DFT results

compound & space group & system & method & remark & electronic density of states near the Fermi level (within about 0.4 eV) [states/eV per atom] \\
\hline
orthorhombic Ga5Pd2Sr & Immm, #71 & Ba_{Sr} center, 1/4 substitution & PBEsol & - & 0.322 \\
antifluorite potassium hexabromoiridate(IV) & - & K_{i}× center, calculated in a cell of 36 atoms & LDA & - & 0.683 \\
trigonal InPdCa & P31m, #157 & - & LDA & - & 0.497 \\
rhombohedral Cu14Au20Pt & R3, #146 & - & SOGGA & - & 0.318 \\
orthorhombic Al6WTa & Cmmm, #65 & - & HSE06 & - & 0.289 \\
orthorhombic lanthanum titanium trioxide & - & - & PBEsol & doubtful & 0.478 \\
ZrNiIr & Imma & - & r2SCAN+rVV10 & - & 0.944 \\
hexagonal Ga4Mg7 & P-6m2, #187 & Mg_{i}× center, calculated in a cell of 33 atoms & r2SCAN+SOC & - & 0.296 \\